Calculated properties

ZnIn3AsTe4 [P1] by r2SCAN+rVV10 and r2SCAN (remark: signs depend on the cell's orientation) → d31 1.0 pC/N, d32 -0.1 pC/N, d33 -0.3 pC/N, d34 -1.7 pC/N, d35 2.3 pC/N, d36 2.7 pC/N
MgZn2MnS4 [I-42m] by r2SCAN and HSE06 (remark: signs depend on the cell's orientation) → d14 -6.0 pC/N, d36 -3.9 pC/N
La1 Rh1 Te1 [F4̄3m] by r2SCAN+rVV10 and r2SCAN (remark: signs depend on the cell's orientation) → d14 6.2 pC/N
Ag2 S1 Se3 Sn1 Sr1 [P1] by r2SCAN+rVV10 and r2SCAN (remark: signs depend on the cell's orientation) → d11 -2.4 pC/N, d12 3.9 pC/N, d13 -5.2 pC/N, d14 1.5 pC/N, d15 -23.4 pC/N, d16 -5.2 pC/N